DFT results

DFT (PBEsol) run on lautite (CuAsS) (Pnma, No. 62), (010) surface plane, 5.6 Å thick finished: ionization potential = 4.96 eV
r²SCAN+rVV10 run on InGaSSe (R3m) finished: hole mass (harmonic mean over directions) = 0.287 m_e
SCC-DFTB+LJ (tight binding) run on graphite (C) (P6_3/mmc, No. 194), v_{C}^0 center (site 2 of 2), 48-atom cell, chemical potentials of the pure elements (remark: doubtful: it includes the strain energy of another functional's geometry) finished: defect formation energy = 8.39 eV
DFT (PBEsol) run on (001)-oriented monoclinic Al4Ni3 surface (C2/m, No. 12), 13.5 Å thick finished: work function = 4.45 eV
DFT (r2SCAN) run on trigonal Hf6O (P-31c, No. 163) finished: density of states within about 0.4 eV of the Fermi level = 0.507 states/eV per atom
PET-OMat-S (machine-learned potential) run on (111)-oriented fcc Pd surface, 11.2 Å thick finished: surface energy = 1.27 J/m² [observed: Pd (fcc, Fm-3m): mean surface energy 2.1 J/m²]
DFT (PBE) run on hexagonal AlAu2Mg (P6_3/mmc, No. 194), v_{Al}^0 center, 32-atom supercell finished: density of states within about 0.4 eV of the Fermi level = 0.260 states/eV per atom
DFT (PBEsol) run on rhombohedral GaAlIn2O6 (R3, No. 146) finished: elastic constant C33 = 244.0 GPa, elastic constant C44 = 77.17 GPa, Poisson's ratio (Hill average) = 0.291, longitudinal speed of sound in a polycrystal = 6.684 km/s, transverse speed of sound in a polycrystal = 3.628 km/s, elastic Debye temperature = 547.8 K
PBE+D3(BJ) run on monoclinic ordered W0.5Mo0.5S2 (Cm, No. 8), nanosheet, 2 monolayers finished: cleavage energy = 0.56 J/m²
DFT (PBEsol) run on CoNiSi4 (R-3m) finished: density of states within about 0.2 eV of the Fermi level = 0.177 states/eV per atom
DFT (r2SCAN) run on tetragonal Bi2O2Te (I4/mmm, No. 139) finished: volume = 20.4 Å³ per atom
DFT (PBEsol) run on (10-10)-oriented h-MgO surface, 12.1 Å thick finished: mean distance to the nearest neighbour = 1.996 Å, distance between the film's outermost nuclei = 10.04 Å, shortest distance between two atoms = 1.966 Å
DFT (PBEsol) run on ZrTiN2 (P-6m2), neutral Zr vacancy, 36-atom cell, from the pure elements finished: defect formation energy = 4.08 eV
MACE-MPA-0 (machine-learned potential) run on cubic ordered Mg0.75Cd0.25 (Pm-3m, No. 221) finished: volume = 22.1 Å³ per atom
hybrid DFT (HSE06) run on SnTiS2Se2, nanosheet (remark: doubtful: the run may have ended in a false, metastable or unconverged electronic or spin state) finished: work function = 6.09 eV
DFT (PBEsol) run on Pr2O3 (P-3m1), (0001) surface, 5.9 Å film finished: density of states within about 0.2 eV of the Fermi level = 2.259 states/eV per atom, spin polarisation near the Fermi level = 100 %, largest spin moment on one atom = 1.882 μB